First-principles data

Within rMS-RPBEl, trigonal Ac2SiI2 (P-3m1, No. 164) (+1% biaxial strain parallel to (0001)) is found to have a hole mass (harmonic mean over directions) of 0.560 m_e.
Within hybrid DFT (HSE06), tetragonal ZnCr (P4/nmm, No. 129) is found to have a density of states within about 0.2 eV of the Fermi level of 0.407 states/eV per atom and a mean Fermi velocity of 4.738 10⁵ m/s.
Within mBJ, trigonal Bi2CaO6 (P-31m, No. 162) (+0.5% biaxial strain parallel to (10-10)) is found to have a hole mass (harmonic mean over directions) of 5.247 m_e.
Within DFT (r2SCAN), cubic SrSiO3 (Pm-3m, No. 221) (-1% biaxial strain parallel to (001)) is found to have an energy relative to the unstrained cell of 2.435 meV/atom and a mean in-plane stress, positive in tension of -3.814 GPa.